Calculated properties

1. Ge dangling bond (backed by three O) with As in place of the Ge near the interface of GeO2 on Ge(001), 3.6 Å into the a-GeO2 from interface 2: DFT (r2SCAN) (remark: one site in one model; a nearby site is lower; a lower state of another sort isn't counted; not checked against measurements) passivation reaction energy (negative if exothermic) exchanging atoms with grey As and Ge (Fermi level at mid-gap of Ge) -0.46 eV